Simulation summary

formula  space group  system  theory  remark  formation energy E_f [eV]
Zr3AgZn2  P4/mmm  neutral Zn vacancy, 24-atom cell, from the pure elements  r²SCAN+SOC  doubtful: it includes the strain energy of another functional's geometry  1.89